Crystal, Symmetry, Functional, Result
Mg1 Sc1 Zr2, #25, r2SCAN, volume per atom 23.4 Å³ per atom
B4 Co11 Lu3, #191, r2SCAN, Vzz at the B nucleus -0.34 ×10²¹ V/m²; electric field gradient asymmetry η at the boron nucleus 0.00; B NQCC (absolute value) 0.336 MHz; highest nuclear quadrupole resonance frequency of boron 0.168 MHz